ordered Hf₀.₅Zr₀.₅SnS₄, (100)-oriented film, ~12 Å thick, outermost S replaced by Se
functional: optB88-vdW
electron affinity: 5.66 eV

Cu₂GeS₃ (Imm2, #44), Pb_Cu, 1/10 substitution
functional: PET-MAD-S 1.6 (machine-learned potential)
substitution energy: 1.22 eV